Simulation summary

r²SCAN+D4 gives CN2S2Cl2 [Fmm2, #42] a formation enthalpy of 0.1 eV/atom.

r2SCAN meta-GGA gives Hf3V2Pt3C [P6_3/mcm, #193] a volume per atom of 16 Å³/atom.